We ran r2SCAN, harmonic on KNbWO6 (No. 46) and found that its lowest optical phonon at Γ (negative if imaginary) by r2SCAN is -12 cm⁻¹, its highest phonon at Γ without the LO shift by r2SCAN is 972 cm⁻¹, its lowest phonon among the waves that double the cell (negative if imaginary) by r2SCAN is 12 cm⁻¹, its most imaginary phonon (negative, or 0 if there is none) by r2SCAN is -12 cm⁻¹ and its top of the phonon spectrum by r2SCAN is 979 cm⁻¹.
We ran r2SCAN, harmonic on ThSe (Pm-3m) and found that its lowest optical phonon at Γ (negative if imaginary) by r2SCAN is 129 cm⁻¹, its highest phonon at Γ without the LO shift by r2SCAN is 129 cm⁻¹, its lowest phonon among the waves that double the cell (negative if imaginary) by r2SCAN is 70 cm⁻¹, its most imaginary phonon (negative, or 0 if there is none) by r2SCAN is 0 cm⁻¹, its top of the phonon spectrum by r2SCAN is 154 cm⁻¹ and its mean phonon frequency by r2SCAN is 116 cm⁻¹.